amorphous In-Zn mixed oxide with a molar In-to-Zn ratio of 2:1, metal with a share of the trapped electrons at an O vacancy holding one H (charge -1; with two electrons trapped on metals)
functional: HSE06 on r2SCAN geometries
remark: such values missed their lab check, which had only other elements; a learned potential made the glass; most sites may ionize in a larger cell; some sites aren't minima in HSE06; some sites include a lasting rearrangement of the glass; most sites are probably less stable than at charge +1
absolute value of C_Q(¹¹⁵In), averaged over the 16 sites with 4-fold oxygen coordination: 240 MHz